At the CAM-B3LYP level, Cd2Mn2SSe3 (P1) (+2.4% uniaxial strain along [001], other dimensions held) shows a theoretical band gap of 4.9 eV.